First-principles data

tungstia in No. 129
functional: PET-OMAD-S (machine-learned potential)
remark: without LO-TO splitting
highest Γ-point phonon frequency: 1024 cm^-1

In4SbAs3 in No. 215, (001) in-plane biaxial strain of +1%
functional: PBEsol
remark: without LO-TO splitting
highest Γ-point phonon frequency: 202 cm^-1

Li4Cl3Br in Cmmm, -1% uniaxial strain along [100]
functional: PBE
remark: without LO-TO splitting
highest Γ-point phonon frequency: 398 cm^-1

TaTiO4 in No. 30
functional: PET-OMat-S (machine-learned potential)
remark: without LO-TO splitting
highest Γ-point phonon frequency: 709 cm^-1

Pb2AuTaO6 in Fm-3m
functional: SevenNet-l3i5 (machine-learned potential)
remark: without LO-TO splitting
highest Γ-point phonon frequency: 751 cm^-1

GaBP2 in No. 115, in the InBP2 lattice
functional: PBEsol
remark: without LO-TO splitting
highest Γ-point phonon frequency: 594 cm^-1

ThNi2Si2 in I4/mmm
functional: r2SCAN
remark: without LO-TO splitting
highest Γ-point phonon frequency: 354 cm^-1

LiBSe2 in No. 160
functional: PBE
remark: without LO-TO splitting
highest Γ-point phonon frequency: 765 cm^-1